First-principles data

modderite (CoAs) by DFT (PBEsol) (remark: doubtful: it includes the strain energy of another functional's geometry) → enthalpy of formation -0.34 eV atom⁻¹ [experimental value: formation enthalpy = -40.6 kJ/mol (298.15 K)]
InAgTi2O6 (space group I-42m) by DFT-LDA → enthalpy of formation -2.37 eV atom⁻¹
sodium lithium oxide (NaLiO) (space group P6₃/mmc) by SCAN → enthalpy of formation -1.69 eV atom⁻¹
CoNiGe4 (space group R-3m) by r2SCAN meta-GGA → enthalpy of formation -0.10 eV atom⁻¹
copper lead oxide (Cu₂PbO₂) (space group C2/c) by MACE-MPA-0 (machine-learned potential) → enthalpy of formation -0.80 eV atom⁻¹
platinum palladium silicide (Pt₄Pd₂Si₃) (space group Amm2) by rev-vdW-DF2 (remark: doubtful: it includes the strain energy of another functional's geometry) → enthalpy of formation -0.59 eV atom⁻¹
SiGe (space group P3m1) by PET-MAD-S 1.6 (machine-learned potential) → enthalpy of formation 0.01 eV atom⁻¹
PbSi5 (space group P-1) by DFT-LDA → enthalpy of formation 0.21 eV atom⁻¹
Mg3In2O5F2 (space group I4/mmm) by DFT (PBEsol) → enthalpy of formation -1.96 eV atom⁻¹
Ta2ReMoP4 (space group Pmm2) by PET-OMAD-S (machine-learned potential) → enthalpy of formation -0.73 eV atom⁻¹
CdPbSSe (space group Pmm2) by DFT (PBE) → enthalpy of formation -0.47 eV atom⁻¹
manganese chromium tantalum oxide (Mn₂Cr₂Ta₂O₉) (space group C2/c) by PBE+U → enthalpy of formation -2.62 eV atom⁻¹
Ru-Ni-Al compound RuNiAl₂ (space group Fm3̄m) by DFT (PBEsol) → enthalpy of formation -0.68 eV atom⁻¹
Ge₂ZrSiO₆ (space group P4/mmm) by SevenNet-l3i5 (machine-learned potential) → enthalpy of formation -1.77 eV atom⁻¹
palladium cobalt boride (PdCoB) (space group Fmmm) by revPBE (remark: doubtful: it includes the strain energy of another functional's geometry) → enthalpy of formation 0.01 eV atom⁻¹
Mo₂SSe₂Te (space group P3m1), ordered P3m1 structure with 27% unlike-atom pairs by DFT-LDA (remark: doubtful: it includes the strain energy of another functional's geometry) → enthalpy of formation -0.65 eV atom⁻¹
Ti-Ni-Al compound TiNi₄Al (space group F4̄3m) by r2SCAN+rVV10 (remark: doubtful: it includes the strain energy of another functional's geometry) → enthalpy of formation -0.40 eV atom⁻¹
tantalum tungsten sulfide (TaWS₄) (space group P6̄m2) by optB88-vdW (remark: doubtful: it includes the strain energy of another functional's geometry) → enthalpy of formation -1.13 eV atom⁻¹
GaIn3O6 (space group R3) by SevenNet-l3i5 (machine-learned potential) → enthalpy of formation -1.61 eV atom⁻¹
tantalum tungsten molybdenum silicide (TaW₂MoSi₈) (space group P2/m) by DFT (PBE) → enthalpy of formation -0.39 eV atom⁻¹
Mn-Fe-Ni compound MnFe₂Ni₉ (space group Cmmm) by DFT (PBEsol) → enthalpy of formation -0.09 eV atom⁻¹
indium gallium antimonide (InGaSb₂) (space group P3m1) by DFT (PBE) → enthalpy of formation -0.11 eV atom⁻¹
MoSiC₂ (space group P3m1) by DFT (PBE) (remark: doubtful: it includes the strain energy of another functional's geometry) → enthalpy of formation 0.18 eV atom⁻¹
hafnium zirconium sulfide (Hf₃ZrS₈) (space group P4̄2m) by SevenNet-0+D3(BJ) (machine-learned potential) → enthalpy of formation -1.55 eV atom⁻¹